First-principles data

HfTiMoS6 in R3
functional: rVV10
net moment: 0.20 μB/atom

CaSbO3 in R-3, [11-20]–[0001] shear strain: +4.5%
functional: hybrid DFT (HSE06)
reflectance at 589 nm: 14.56 %
refractive index at 589 nm: 2.234
extinction coefficient at 589 nm: 0.000
refractive index at 193 nm: 2.310
extinction coefficient at 193 nm: 0.742

CuZn4O5 in Immm
functional: DFT (r2SCAN)
volume: 9.7 Å³/atom

Sr2Co2In in Immm, spins ferromagnetic
functional: DFT-PBEsol
density of states within about 0.4 eV of the Fermi level: 1.037 states/eV per atom
spin polarisation near the Fermi level: -36.39 %
largest spin moment on one atom: 0.948 μB